{"formula": "trigonal MgCdZnO₃", "sg": "P3m1", "case": "-1.5% uniaxial deformation along [11̄00]", "xc": "CHGNet 0.3.0 (machine-learned potential)", "remark": "without LO-TO splitting", "top optical phonon [cm-1]": 526}
{"formula": "YTiO3", "sg": "P63/mmc", "xc": "DFT (PBEsol)", "density [g/cm³]": 4.914, "mean distance to the nearest neighbour [Å]": 2.032, "lattice constant a [Å]": 3.477, "lattice constant c [Å]": 11.93, "mean distance from the Ti site to its 5 nearest neighbours [Å]": 1.992}
{"formula": "TaWCo6", "sg": "P-6m2", "xc": "EAM (force field)", "lowest optical phonon at the zone centre (negative if imaginary) [cm⁻¹]": 41.45}
{"formula": "rhombohedral NaBiTi₂O₆ (sodium bismuth titanate)", "sg": "R3", "case": "at 4 GPa", "xc": "DFT-LDA", "hole mass (harmonic mean over directions) [m_e]": 1.695}
{"formula": "In2GaAl3P6", "sg": "P-4m2", "case": "-2% biaxial strain in the (110) plane", "xc": "HSE06@PBE", "calculated band gap [eV]": 2.06}
{"formula": "Hf2Zr2N3", "sg": "R3m", "xc": "PET-OMat-S (machine-learned potential)", "bulk modulus [GPa]": 194}
{"formula": "rhombohedral TiSiC₂", "sg": "R3m", "case": "+1% biaxial strain parallel to (0001)", "xc": "HSEsol", "calculated band gap [eV]": 2.05}
{"formula": "hexagonal Re₃Bi₂S₃", "sg": "P6̄2m", "xc": "PET-OMAD-S (machine-learned potential)", "energy of formation [eV/atom]": 0.48}
{"formula": "trigonal ordered In₀.₂₅Ga₀.₇₅Te₀.₅Se₀.₅", "sg": "P3m1", "case": "-0.8% biaxial strain parallel to (0001)", "xc": "PBE+D4", "calculated smallest direct gap [eV]": 0.457}
{"formula": "tetragonal ordered Sc₀.₅Al₀.₅N", "sg": "P4/mmm", "xc": "DFT (PBEsol)", "hole mass (harmonic mean over directions) [m_e]": 0.270, "shear modulus (Hill average) [GPa]": 178.0, "Young's modulus (Hill average) [GPa]": 423.3, "elastic constant C11 [GPa]": 487.6, "elastic constant C12 [GPa]": 63.97}
{"formula": "Ta3S4", "sg": "C2/m", "case": "-2% uniaxial strain along [100]", "xc": "DFT (PBE)", "volume [Å³/atom]": 17.4}
{"formula": "RuCoIrSi6", "sg": "I4mm", "xc": "DFT (PBE)", "volume [Å³/atom]": 14.5}